Relaxed structures from a DFT study of the etch step (*O)2SiF2 + NF3(g) → (*O)SiF3 + *ONF2 (NF3 breaking the Si-O back bond) on amorphous SiO2 with 4.1 F per nm²

They can include metastable forms, forms that only their symmetry keeps from distorting, and reference structures, such as a clean host or a free molecule. Many lattices were held, and may come from another functional. Learned potentials proposed many of the starting structures, and made any amorphous part.

A slab (9 F, 6 H, 1 N, 54 O and 29 Si atoms), relaxed in r2SCAN+rVV10 with the first 34 atoms held:
99
Lattice="12.0481 0 0 -0.1842 12.0409 0 0 0 25" pbc="T T F"
H 6.495 8.504 6
H 1.397 2.37 6.221
H 5.891 4.253 6.189
H 11.44 11.547 6.236
O 0.269 11.59 6.618
O 0.771 2.226 6.933
O 8.161 3.645 7.092
H 10.634 4.226 7.212
Si 6.606 3.958 7.436
Si 6.571 8.685 7.449
Si 0.771 0.764 7.654
O 7.192 10.182 7.744
H 2.94 4.14 7.884
Si 9.444 3.98 8.027
O 5.941 2.668 8.148
O 7.549 7.546 8.092
O 5.076 8.57 8.086
O 2.237 0.405 8.21
O 6.488 5.182 8.481
O 9.145 0.083 8.704
O 11.695 0.874 8.784
O 9.067 5.368 8.81
O 3.884 10.753 8.875
O 9.703 2.679 8.951
Si 7.654 6.183 8.968
Si 7.948 10.878 9
Si 3.326 0.06 9.346
Si 10.2 1.178 9.301
Si 4.285 9.267 9.312
O 8.806 9.659 9.647
O 2.968 8.441 9.835
O 6.863 11.426 10.101
O 5.329 9.28 10.562
O 2.308 11.819 10.685
Si 3.013 4.305 9.333
O 3.012 5.9 9.473
O 4.471 1.164 9.658
Si 5.359 2.517 9.665
O 4.382 3.751 9.987
O 1.805 3.616 10.165
O 7.283 6.47 10.506
Si 2.83 7.028 10.584
O 6.526 2.62 10.8
O 10.345 1.086 10.902
Si 9.181 9.464 11.226
O 1.371 6.805 11.268
O 11.706 3.287 11.512
O 10.675 9.955 11.523
O 4.105 7.048 11.603
O 9.042 3.189 11.736
Si 1.269 3.335 11.671
Si 7.112 11.502 11.707
O 8.975 7.945 11.751
Si 10.445 2.366 11.9
Si 7.609 7.105 11.938
Si 4.944 8.414 11.924
Si 7.615 2.448 11.988
Si 1.993 0.297 12.132
O 7.972 0.873 12.051
O 8.151 10.347 12.096
O 1.919 1.933 12.21
O 0.324 11.773 12.345
O 6.381 7.977 12.534
O 1.602 4.607 12.657
Si 1.116 6.166 12.748
O 5.853 11.379 12.723
Si 11.412 10.581 12.822
O 7.825 5.794 12.941
O 3.98 9.302 12.857
O 2.749 11.654 13.267
O 10.715 1.85 13.397
O 11.64 6.255 13.357
O 0.206 9.344 13.436
O 7.149 2.809 13.496
O 1.943 7.206 13.694
O 10.344 11.265 13.843
Si 3.371 10.32 13.961
N 7.426 6.014 14.237
F 6.165 5.377 14.315
Si 1.192 8.481 14.403
Si 5.916 11.407 14.367
Si 10.279 0.711 14.453
Si 7.403 1.927 14.842
F 7.153 10.547 14.819
O 6.204 0.854 14.944
O 8.766 1.056 14.873
F 8.226 5.107 14.946
Si 11.199 6.692 14.873
O 9.761 7.437 14.928
O 2.312 9.521 14.895
O 4.567 10.766 14.936
O 0.23 7.754 15.492
F 11.192 0.846 15.724
F 11.158 5.398 15.759
F 7.347 2.86 16.093
F 7.56 8.115 16.173
Si 9.116 8.213 16.194
F 9.537 9.721 16.184
F 9.643 7.569 17.522
